crystal; symmetry; system; lab value; functional; remark; result
Sr2Pd3Ge; R-3m, rhombohedral; -; -; DFT-LDA; -; electronic density of states near the Fermi level (within about 0.4 eV) 0.436 states/eV per atom
YIn7P8; P4/mmm, tetragonal; far configuration; -; HSE06 hybrid DFT; -; electronic density of states near the Fermi level (within about 0.4 eV) 0.389 states/eV per atom
CrMnAs; P4/nmm, tetragonal; -; CrMnAs (Cu2Sb type, P4/nmm): ordered moment = 3.14 μB (for Mn, M(II) site, mainly Mn); DFT (PBEsol); -; "electronic density of states near the Fermi level (within about 0.4 eV) 0.918 states/eV per atom; maximum spin magnetic moment on a single atom 2.660 Bohr magnetons"
Ti3TaAl2N2; P3m1, trigonal; neutral N_i, 32-site supercell; -; rSCAN; -; electronic density of states near the Fermi level (within about 0.4 eV) 0.401 states/eV per atom
Sb3AsTe3; C2/m, monoclinic; neutral v_Te (site 1 of 3), 42-site supercell; -; HSE06+D3(BJ); -; electronic density of states near the Fermi level (within about 0.4 eV) 0.160 states/eV per atom
Sc2SnO2; I4/mmm, tetragonal; -; -; MGGAC; -; electronic density of states near the Fermi level (within about 0.4 eV) 0.115 states/eV per atom
Hf2TaNbC4; R-3m, rhombohedral; neutral v_Hf, 32-site supercell; -; HSE06 hybrid DFT; -; electronic density of states near the Fermi level (within about 0.4 eV) 0.180 states/eV per atom
Pt2Si3; P6_3/mmc, hexagonal; Au_Pt, 1 of 16 replaced; -; r2SCAN+rVV10; -; electronic density of states near the Fermi level (within about 0.4 eV) 0.259 states/eV per atom
Nb5Cr; Cmmm, orthorhombic; neutral H_i, 24-site supercell; -; HSE06 hybrid DFT; -; electronic density of states near the Fermi level (within about 0.4 eV) 0.923 states/eV per atom
Hf4ZnInN2; P-6m2, hexagonal; -; -; r2SCAN meta-GGA; -; electronic density of states near the Fermi level (within about 0.4 eV) 0.304 states/eV per atom
YScGa; P4/nmm, tetragonal; neutral Ga_Y, 24-site supercell; -; r2SCAN+SOC; -; electronic density of states near the Fermi level (within about 0.4 eV) 0.916 states/eV per atom
La5Ni2Sb; Fmmm, orthorhombic; -; -; r2SCAN meta-GGA; -; electronic density of states near the Fermi level (within about 0.4 eV) 1.115 states/eV per atom
Mg2VIn3S8; R-3m, rhombohedral; neutral Cu_i, 28-site supercell; -; HSE06 hybrid DFT; -; "electronic density of states near the Fermi level (within about 0.4 eV) 0.026 states/eV per atom; DOS spin polarization near EF 99.87 %; net spin magnetisation per cell 5 Bohr magnetons; maximum spin magnetic moment on a single atom 2.517 Bohr magnetons"
Ba2CaAu; R3m, rhombohedral; -; -; HSE06 hybrid DFT; -; electronic density of states near the Fermi level (within about 0.4 eV) 0.931 states/eV per atom
TaPdCu4; F-43m, cubic; W_Ta, 1 of 4 replaced; -; HSE06 hybrid DFT; doubtful: the average over energy may be far from the value at the Fermi level itself, and can even change the other way; electronic density of states near the Fermi level (within about 0.4 eV) 0.375 states/eV per atom
Eu2PBr; R-3m, rhombohedral; -; -; MS-PBEl; -; "electronic density of states near the Fermi level (within about 0.4 eV) 2.995 states/eV per atom; DOS spin polarization near EF 98.55 %; maximum spin magnetic moment on a single atom 6.602 Bohr magnetons"